DFT results

Formula  Symmetry  Case  Theory  Maximum distance from Zn to its first-shell neighbors [Å]  Relative change in the (001) interplanar spacing [%]
Hf$_2$Pt$_2$ZnHg  C2/m  biaxial ε$_∥$ = +0.8%, (001) plane  r2SCAN  3.248  -0.729